compound & space group & method & result \\
\hline
UHfTe$_{4}$ & P2/m & r2SCAN+rVV10 & calculated energy band gap 0.00 eV \\
Rh$_{2}$SnAs & P2$_{1}$/m & r2SCAN & average interband contribution to Im(ε) in the 800–2500 nm range 25 \\